Ni diffusing interstitially in magnesia (MgO) (path: the lowest for long-range travel, charge +2) was studied in DFT-PBEsol (remark: a rival form or path lies close; the supercell may bias an open shell's anisotropy; not checked against measurements), where its minimum eigenvalue of ΔPij = Pij(saddle) − ⟨Pij(ground state)⟩, averaged over orientations, P being the elastic dipole tensor (positive for expansion) equals -15.8 eV, its intermediate principal component of the activation elastic dipole, saddle point minus orientation-averaged ground state (positive if it expands the crystal) equals 7.3 eV and its ΔP_max, largest principal elastic dipole of the transition state after subtracting the orientation-averaged ground-state dipole (positive for dilatation of the crystal) equals 9.7 eV.
Within LAK on r2SCAN geometries, an O atom (bonded to 3 In and 1 Zn; 3.93 Å from the defect) at an O vacancy holding two H (charge +2; as one H on metal and a hydroxyl; the missing O was bonded to 3 In and 1 Zn; nearest metals Zn at 1.8 Å, In at 2.2 Å, In at 2.3 Å, In at 2.8 Å and In at 3.0 Å) in amorphous In-Zn-O with In:Zn = 1:1 (remark: such values missed their lab check; a learned potential made the glass) is found to have a ¹⁷O quadrupolar coupling constant C_Q of 2.36 MHz.
Within RPBE, a single Sb adatom on Ir(111) (remark: not checked against measurements) is found to have an adsorption energy referenced to the isolated gas-phase atom (negative if bound) of -3.987 eV.
Within r2SCAN+rVV10//rev-vdW-DF2, the reaction SiH(CH3)3* → Si(CH3)3* + H* on Mo(110) precovered with 2.3 (Cp) per nm² (1.75 nm² cell) (remark: the same calculation in rev-vdW-DF2 missed its lab check on clean surfaces' barriers; an adsorbed state may be short-lived) is found to have an ETS − EIS, with the adsorbed reactant as initial state of 0.02 eV.
Within LAK on r2SCAN geometries, an O atom (bonded to 2 In and 1 Ga at 1.86 to 2.14 Å) in amorphous In-Ga-O with In:Ga = 3:1 (defect-free, melt-quenched sample 8) (remark: such values missed their lab check; a learned potential made the glass) is found to have a ¹⁷O quadrupolar coupling constant C_Q of 4.69 MHz.
An ordered monolayer of the phosphonic acid C18H39O3P (R-PO(OH)2 → RPO3H* + H*, R = octadecyl, H* on a surface anion) on clean (001) surface of monoclinic ZrO2 (areal density 2.48 nm⁻², 2-molecule supercell) was studied in rev-vdW-DF2 (remark: not checked against measurements; the surface may rebuild to a lower form; protons moved, so the layer isn't quite the equation's product; includes a rearrangement of the surface), where its average reaction energy per adsorbate (uncoated surface and gas as reference, negative = favourable) equals -4.90 eV and its area-normalised energy of reaction between the uncoated substrate and the vapour (negative when exothermic) equals -12.2 eV/nm².
Within G0W0@ωB97X-D3(BJ)//ωB97X-D3(BJ), gaseous SiCl4(NHMe2) (name: tetrachloro(dimethylamine)silicon) is found to have an ionisation energy of occupied level 7, counted from the highest, degenerate levels grouped of 14.3 eV, an ionisation energy of occupied level 8, counted from the highest, degenerate levels grouped of 14.3 eV, an ionisation energy of occupied level 9, counted from the highest, degenerate levels grouped of 14.5 eV, an ionisation energy of occupied level 10, counted from the highest, degenerate levels grouped of 15.0 eV, an ionisation energy of occupied level 11, counted from the highest, degenerate levels grouped of 15.2 eV and an ionisation energy of occupied level 12, counted from the highest, degenerate levels grouped of 16.5 eV.
Within PBEsol (partly with r2SCAN force constants) + T-matrix and Boltzmann transport, the Mn_Si defect in silicon (Si) (charge state +1, 2 unpaired electrons, free-carrier scattering neglected) (remark: the same calculation in r2SCAN missed its lab check on dopants that give free carriers; leaves out scattering by the defect's spin or reorientation; rough, as it's largely extrapolated to long waves; from a small supercell, whose images affect the defect strongly; sensitive to a small gap between the defect's levels) is found to have a κph (T = 300 K, n_def = 1 × 10²¹ cm⁻³) of 25.2 W m⁻¹ K⁻¹.
The reaction Be (adatom) + Ga (top layer) → Be (top layer) + Ga (adatom) (incorporation of an adatom) on clean GaSb(110) (1.58 nm² cell) was studied in r2SCAN+rVV10 (remark: includes a rearrangement of the surface), where its Bader atomic charge of the Be adatom equals 1.35 e.
dicobalt hexacarbonyl tert-butylacetylene adsorbed on bare Cu2O(111) (adsorbed as the whole molecule, 0.81 per square nanometre) was studied in ωB97M-V//r2SCAN+rVV10 (remark: not checked against measurements; partly dissociated, with a bond stretched by over 18%; the surface is metastable, as it has a lower form; a bond of the surface opens), where its adsorption energy (negative if bound) equals -0.79 eV.
Within DFT (r2SCAN), an O atom (neighbours Zn at 1.93 Å (which has 4 O), Ga at 1.94 Å (4 O), Ga at 1.96 Å (5 O); 3.5 Å from the defect) at interstitial H (charge -1; as H on metal; nearest metals Ga at 1.5 Å, Zn at 2.1 Å, Ga at 2.7 Å, Zn at 2.9 Å and Ga at 3.1 Å) in amorphous Ga-Zn-O with Ga:Zn = 1:1 (remark: such values missed their lab check; a learned potential made the glass; usually not the lowest form at this charge) is found to have a ¹⁷O quadrupolar coupling constant C_Q of -3.98 MHz and a quadrupole asymmetry parameter η of 0.69.
The (Va_In + Se_P) complex in indium(III) phosphide (InP) (charge -2, atom: P with 3 In at 2.52 to 2.53 Å, 2.2 Å from the defect) was studied in PBEsol ΔSCF on r2SCAN geometries (remark: such values missed their lab check, which had only other elements; one k-point can split like atoms by about 0.3 eV), where its P 2p core-level shift relative to the perfect crystal equals -0.93 eV.
The reaction Zr(HCOO)3* + F* → Zr vacancy + ZrF(HCOO)3(g) at a top Zr atom (originally bonded to 6 F) on β-ZrF4 (-111) surface (surface area of 1.80 nm² per cell) was studied in HSE06-D3(BJ)//r2SCAN+rVV10 (remark: not checked against measurements), where its desorption energy (E_des) of the etch product equals 3.03 eV.
Within HSE06 ΔSCF on r2SCAN+rVV10 geometries, an N atom (bonded to 2 C and Ta, and to Si of the surface; N-C 1.49 to 1.50 Å, N-Ta 2.25 Å, N-surface Si 1.87 Å) of intact adsorbed Ta(NMe2)5 on bare β-Si3N4(0001) (coverage 0.67 per nm²) (remark: not checked against measurements; the surface is metastable, as it has a lower form; at best metastable, as a reacted form is lower) is found to have a N 1s core-level shift referenced to N with 2 C neighbours and one Ta neighbour in Ta(NMe2)5 vapour, averaged over 5 such atoms of 2.51 eV.
Within r2SCAN with a full core hole, an O atom (neighbours In at 2.08 Å (which has 6 O), In at 2.11 Å (6 O), In at 2.26 Å (7 O)) in amorphous In-Ga-O with In:Ga = 2:1 (defect-free quenched configuration #2, spectral broadening 1 eV, measured ZnO peak used as the energy calibration standard) (remark: such values missed their lab check; a learned potential made the glass) is found to have a photon energy at which the O K-edge absorption cross section first reaches 0.25 Mb of 531.23 eV, a center of gravity of the O K-edge absorption from 528 to 548 eV of 538.24 eV, a photon energy of the 1st of 4 absorption maxima at the oxygen K edge of 532.9 eV, an O K-edge photoabsorption peak location (no. 2 of 4) of 536.0 eV, an energy position of peak 3 of 4 in the O K-edge absorption spectrum of 539.2 eV and an E_peak (O K-edge XAS, peak 4 of 4) of 546.3 eV.
the bcc W Σ9 (114)[1-10] symmetrical tilt grain boundary containing Zn (W-site substitution, solute areal density 1.17 nm⁻²) was studied in PBEsol + Landauer transport (remark: the same calculation in r2SCAN missed its lab check on pure metals' clean boundaries; may not be converged), where its RA_doped − RA_clean equals 0.020 fΩ m², its specific resistance equals 1.25 fΩ m², its mean electron reflection probability equals 54.3 % and its areal Landauer conductance equals 0.4354 ×10¹⁵ S/m².